formula  symmetry  case  method  result
Mg6AuGa  I4/mmm  (100) surface, 12.3 Å film  OFR2  E_vac − EF 3.8 eV
tetragonal SrRhGa3  I4mm  neutral missing gallium atom (VGa) (5-fold site), pure-element reservoirs, 25-atom supercell  SevenNet-0 (machine-learned potential)  formation energy E_f 1.2 eV
Zr5Sn3P  P63/mcm  Cd substituting for Sn, 1 in 12  r²SCAN  DOS within ~0.4 eV of EF 0.542 states/eV per atom
(001) tetragonal TiPd2 surface  I4/mmm  12.9 Å thick film  BEEF-vdW  DOS within ~0.2 eV of EF 0.909 states/eV per atom